DFT results

crystal  symmetry  case  method  ionization potential [eV]
(11-20) Zn$_3$TeO$_6$ surface  R-3  -  r²SCAN  6.69
TiP2O7  Pa-3  (100) surface  r²SCAN  9.01
(001) HfTa$_2$TeO$_{10}$ surface  I-4m2  -  r²SCAN  6.60
(010) HgAl$_2$Te$_4$ surface  Pc  -  r2SCAN+rVV10  5.51
(010) Cs$_2$NaLiHfO$_4$ surface  P-1  -  r²SCAN  3.62
majindeite (Mg$_2$Mo$_3$O$_8$)  -  (11-20) surface plane  r²SCAN  5.83
(203) Ge$_4$Si$_5$O$_{18}$ surface  C2  -  r²SCAN  8.25
(110) TiSn$_6$O$_8$ surface  F-43m  -  r²SCAN  5.50
(110) TaBP$_2$O$_9$ surface  P2/c  -  r²SCAN  9.07
(100) Cu$_3$TaTe$_4$ surface  P-43m  -  r2SCAN+rVV10  4.53
Li2ZnAl2(CN2)5  C222  (501) surface  r²SCAN  4.54
BONH2  P-1  (010) surface  r2SCAN+rVV10  6.35